Hf2Zr2TiN5 (space group I4mm), (110) surface, 9.0 Å film by vdW-DF3-opt1 → work function Φ 2.66 eV
Pd6Ge2As (space group No. 189), (10-10) surface, 5.9-Å-thick slab by r2SCAN → work function Φ 4.58 eV